Simulation summary

Calculations on Si8Ti2VW (C222) (biaxial ε∥ = -1%, (001) plane) with r²SCAN yield a longest W bond length in the first coordination shell of 2.765 Å and an out-of-plane strain ε⊥ for the (001) orientation of 0.354 %.